Calculated properties

H/Si(111) at a coverage of one H on every top-layer Si atom, etch step (*Si)GeHCl2 → *SiH + GeCl2(g) (GeCl2 leaving), A<sub>cell</sub> = 1.15 nm² / transition-state theory on HSE06-D3(BJ)//r2SCAN+rVV10 (remark: r2SCAN+rVV10 missed its lab check on barriers) / log10 of the rate constant of crossing the barrier in s⁻¹ (25 °C) -14.9 / log10 of the rate constant of crossing the barrier in s⁻¹ (250 °C) -3.0 / log10 of the rate constant of crossing the barrier in s⁻¹ (600 °C) 3.3